Crystal, Symmetry, System, Theory, Remark, "Orbital contribution to the transverse MR ratio (3-axis avg., B·λ = 100 T·nm) [%]", "Orbital contribution to the transverse MR ratio (3-axis avg., B·λ = 1000 T·nm) [%]", "Relative resistivity change from orbital motion in a longitudinal magnetic field, averaged over three axes at Bℓ = 100 T nm [%]", "Relative resistivity change from orbital motion in a longitudinal magnetic field, averaged over three axes at Bℓ = 1000 T nm [%]"
L21 Cu2ScAl, -, r2SCAN structure, LAK + Boltzmann transport with a constant mean free path, not checked against measurements, 0.68, 39, 0.19, 3.7
Li2AuSb, "F-43m, no. 216", r2SCAN structure, HSE06 + Boltzmann transport with a constant mean free path, "not checked against measurements; its Fermi surface is small, so slight doping could change this greatly; the lattice has imaginary phonons at 295 K in one or more functionals", 15, 520, 13, 180
rhombohedral AgSbTe2, -, r2SCAN structure, r2SCAN + spin-orbit coupling + Boltzmann transport with a constant mean free path, "not checked against measurements; without dispersion, so weakly bound layers or chains may lie too far apart; the lattice has imaginary phonons at 295 K in one or more functionals", 3.9, 200, 1.8, 40
Zr4Al3, "P6/mmm, no. 191", r2SCAN structure, r2SCAN + spin-orbit coupling + Boltzmann transport with a constant mean free path, not checked against measurements, 1.9, 61, 0.56, 13
LiCa2Si3, "Pnnm, no. 58", "r2SCAN structure, axes c < a < b", LAK + Boltzmann transport with a constant mean free path, not checked against measurements, 1.3, 69, 0.65, 17
Pt5Al3, Pbam, "r2SCAN structure, axes c < a < b", LAK + Boltzmann transport with a constant mean free path, not checked against measurements, 1.3, 38, 0.47, 9.7
LaNiSi, "I4_1md, no. 109", r2SCAN structure, r2SCAN + Boltzmann transport with a constant mean free path, not checked against measurements, 1.2, 34, 0.41, 9.1
LaNi, "Cmcm, no. 63", "r2SCAN structure, axes a < c < b", r2SCAN + spin-orbit coupling + Boltzmann transport with a constant mean free path, not checked against measurements, 1.5, 32, 0.79, 17